First-principles data

SiO2(101) (α-cristobalite, 4.9 single silanols/nm²), band of the Hf-N stretch of N bonded to two C and Hf (mixed with the rock of CH3 bonded to N; one mode per cell) at the reacting site after the step O-Hf(C5H5)(NMe2)2* → O-HfH(C5H5)(NMe2)* + MeN=CH2 (earlier: HfCp(NMe2)3 binds at O-H and loses NMe2 as HNMe2), slab model with a cell area of 1.6 nm²
functional: DFT-PBEsol
remark: not checked against measurements; the product may have lower forms
infrared intensity (per cell, field normal to the surface): 3.3 km/mol

the gas-phase ion-pair formation e⁻ + Zr(NH2)3 → Zr(NH2)2⁺ + NH2⁻ + e⁻
functional: CCSD(T)//ωB97X-D3(BJ)
remark: not checked against measurements
thermochemical threshold energy at 0 K: 9.85 eV

H at an interstitial site in amorphous In-Ga oxide (In:Ga = 1:2 at. ratio)
functional: HSE06 (relaxed in HSE06)
remark: a learned potential made the glass; not checked against measurements
standard deviation over sites of the lowest single-hop barrier (charge +1, the proton moves to another O): 0.35 eV

gas-phase ion-pair formation e⁻ + WO2(NMe2)2 → WO(NMe2)2⁺ + O⁻ + e⁻
functional: PBE0-D3(BJ)//ωB97X-D3(BJ)
remark: not checked against measurements
thermochemical threshold energy at 0 K: 11.99 eV

ordered Hf0.5Zr0.5O2 [P21, #4], Ti(Zr), alloy with an ordered atomic arrangement
functional: DFT-HSE06
remark: less sure for a partly filled d or f shell; the carriers may be the host's own; a charge may not be stable; the host's gap may be too narrow; this method missed its lab check
transition level above valence band (+2/0): 1.00 eV
transition level below conduction band (+2/0): 4.75 eV

Zn in place of one Ni atom 1.6 Å below the Ni/Si-terminated NiSi(010) surface, axes b < a < c
functional: BEEF-vdW on rescaled rev-vdW-DF2 geometries
remark: the same calculation in rev-vdW-DF2 missed its lab check on pure metals; metastable, as a structure with a displaced host atom lies lower
substitution energy (Zn taken from solid Zn, Ni returned to ferromagnetic solid Ni): 1.83 eV
segregation energy (from the like site 5.0 Å deep, negative if this site is favored): -0.23 eV

loss of one H atom from adsorbed CH2CNHCH to the Ru(0001) surface, leaving CH2CNHC* and H*
functional: harmonic transition-state theory on optB88-vdW//rev-vdW-DF2
remark: the same calculation in rev-vdW-DF2 missed its lab check on barriers
log10 of the forward rate constant in s⁻¹ (200 °C): 8.4
log10 of the forward rate constant in s⁻¹ (300 °C): 9.2
log10 of the forward rate constant in s⁻¹ (400 °C): 9.8
log10 of the backward rate constant in s⁻¹ (300 °C, per site at unit coverages): 6.8

α-Al2O3 [R-3c], Ge on Al's site next to a vacancy of Al, charge 0, spin 1, about C1 symmetry, nucleus: Al with 6 O at 1.82 to 2.00 Å, 1.93 Å from the atom with the most spin
functional: DFT-HSE06
remark: the ground state is unsure; the isotropic part lacks core polarization
principal ²⁷Al hyperfine value (smallest in size): -10.6 MHz
principal ²⁷Al hyperfine value (middle in size): -12.4 MHz
principal ²⁷Al hyperfine value (largest in size): -12.7 MHz

reaction cyclo[C(CF3)CHC(CF3)OSiO]* → SiOC(CF3)(CHC(CF3)(O))* on Rh(111)
functional: r2SCAN+rVV10//rev-vdW-DF2
remark: not checked against measurements; the slab's lower magnetic state isn't used
reaction energy (each species adsorbed separately): -0.05 eV

gaseous AuF3, name: gold trifluoride
functional: ωB97M-V//ωB97X-D3(BJ)
remark: not checked against measurements
vertical ionization energy: 12.91 eV
adiabatic ionization energy: 12.72 eV
vertical electron affinity: 4.01 eV
adiabatic electron affinity: 4.49 eV
anion vertical detachment energy: 5.07 eV

gas-phase reaction IrCp(CO)(PEt3) → IrCp(PEt3) + CO
functional: ωB97M-V//PBE0-D3(BJ)
remark: not checked against measurements; a species has a lower, rearranged form
bond dissociation enthalpy at 298 K: 290.4 kJ/mol
Gibbs energy of reaction at 298 K and 1 bar: 236 kJ/mol
Gibbs energy of reaction at 500 K and 1 bar: 198 kJ/mol
Gibbs energy of reaction at 700 K and 1 bar: 161 kJ/mol

In-Ga-Zn oxide (amorphous, 1:2:1 metal atomic ratio), Ga atom (bonded to 5 O; 3.40 Å from the defect) at an O vacancy (charge +2; the missing O was bonded to 1 In and 2 Ga; nearest metals In at 1.8 Å, Ga at 2.1 Å, Ga at 2.9 Å, Zn at 3.2 Å and Ga at 3.3 Å)
functional: DFT-r2SCAN
remark: not checked against measurements; a learned potential made the glass; without the cell's charged background, about 0.2 eV higher per unit of positive charge; with the core hole its sign may differ
initial-state Ga 1s binding-energy shift (relative to its element's mean in the defect-free film): 0.03 eV
initial-state Ga 1s binding-energy shift (relative to the same atom without the defect): -0.07 eV

fragmentation of adsorbed SiH2OH into SiH2 and OH adspecies on Si-terminated t-MoSi2(112)
functional: r2SCAN+rVV10//rev-vdW-DF2
remark: the same calculation in rev-vdW-DF2 missed its lab check
activation barrier from the adsorbed reactant: 0.15 eV

a-SiN:H ([H] = 20 at.%, cell composition Si44N62H26), reaction Si-N + H2O → Si-OH + H-N of one molecule with one Si-N bond, for one 1.76 Å Si–N linkage taken as typical, its target Si having 4 bonds to N and its leaving N bridging 3 Si at 120° and 122° to the linkage, with the molecule at the site before reaction
functional: r2SCAN+rVV10
remark: the glass is a bond-switching model
distance from the attacked Si to the leaving N: 1.76 Å
distance from the attacked Si to the molecule's O: 4.00 Å
distance from the molecule's O to the transferred H: 0.99 Å
distance from the leaving N to the transferred H: 3.34 Å

the reaction Ta(CH3OH)(CH3O)(NH)* → Ta(CH3O)(NH)* + CH3OH* on N-terminated ε-TaN(10-11)
functional: r2SCAN+rVV10//rev-vdW-DF2
remark: the same calculation in rev-vdW-DF2 missed its lab check
activation barrier from the adsorbed reactant: 0.70 eV

acetylacetone (enol) adsorbed on bare monoclinic HfO2(-111), coverage 0.76 per nm², intact
functional: RPA+rSE@PBEsol//r2SCAN+rVV10
remark: not checked against measurements; at best metastable, as a reacted form is lower in r2SCAN+rVV10
adsorption energy (negative if bound): -2.24 eV

an isolated pair of neutral Sc and Y atoms, lowest electronic state found, relative to the separate atoms
functional: scalar-relativistic MP2
remark: not checked against measurements
interaction energy (1.5 Å apart): 15.88 eV
interaction energy (1.6 Å apart): 10.17 eV
interaction energy (1.8 Å apart): 3.428 eV
interaction energy (2 Å apart): 0.655 eV
interaction energy (2.2 Å apart): -0.269 eV

amorphous hydrogenated silicon carbonitride (a-SiCN:H) containing 21 at.% hydrogen (Si46N32C26H28 model), reaction Si-C + H2O → Si-OH + H-C of one molecule with one Si-C bond, one typical site, d(Si–C) = 2.08 Å, ∠Si–C–X = 93°, 120° and 138° to this bond, attacked Si coordination 1 H + 1 N + 2 C, leaving C coordination 1 H + 3 Si
functional: r2SCAN+rVV10
remark: barely checked against measurements; the glass is a bond-switching model; this glass's gap and easiest reactions may be those of defects; probably about 0.2 eV too low, to judge by coupled cluster on molecules
transition-state energy (relative to the free gas and the empty glass): 1.39 eV
activation barrier (from the molecule's lowest state beside the bond): 1.22 eV

freestanding ZrO2 membrane with (111) faces and 5 cation layers, derived from the monoclinic P21/c polymorph, 49 Å² surface cell, 3 HCl added to each of the top and bottom faces
functional: r2SCAN+rVV10
remark: not checked against measurements
mean bond length of O bound to 4 cations (at the surface): 2.18 Å
mean Bader charge of O bound to 4 cations (at the surface): -1.34 e
mean bond length of OH bound to 2 cations (at the surface): 2.20 Å
mean Bader charge of OH bound to 2 cations (at the surface): -0.70 e
mean bond length of H2O bound to 1 cation (at the surface): 2.22 Å
mean Bader charge of H2O bound to 1 cation (at the surface): 0.02 e

wet-etch step in which F⁻(aq) cleaves the Si-Si bond of Si(SiH3)(SnH3)(OH)-SiH3 (cluster model of SiGeSn), 3 additional explicit H₂O, etchant at 1 mol L⁻¹, associative reaction path
functional: r2SCAN-D4/SMD//B3LYP-D4
remark: this method missed its lab check
Gibbs energy of the product complex relative to the separated reactants (25 °C): -50.1 kJ/mol

amorphous InGaZnO4, Ga atom (bonded to 4 O at 1.78 to 1.94 Å), defect-free quenched configuration #1
functional: HSE06 on r2SCAN geometries
remark: such values missed their lab check; a learned potential made the glass
quadrupole coupling C_Q of ⁷¹Ga: 25.6 MHz

amorphous In-Ga-Zn oxide (In:Ga:Zn = 1:1:4), Zn atom (bonded to 4 O at 1.92 to 2.00 Å), defect-free, quenched sample 4
functional: HSE06 on r2SCAN geometries
remark: such values missed their lab check; a learned potential made the glass
quadrupole coupling C_Q of ⁶⁷Zn: -14.8 MHz

NiAl [Pm-3m, #221], O atoms dispersed at random in the lattice interstices, concentration of 6.1 per 100 host sites
functional: LDA on PBEsol geometries
remark: not fully relaxed
density of states at the Fermi level: 0.38 states/(eV atom)

the reaction cyclo[C(CH2CH3)(SiCl)CHCHCHCH]* → cyclo[C(CH2CH3)(Si)CHCHCHCH]* + Cl* on Si-terminated CoSi2(111)
functional: r2SCAN+rVV10//rev-vdW-DF2
remark: the same calculation in rev-vdW-DF2 missed its lab check; the saddle has no imaginary mode on a rigid slab; a lower path, on which other bonds change too, may exist; the barrier may be too low, as DFT didn't follow the whole path
activation barrier from the adsorbed reactant: 1.02 eV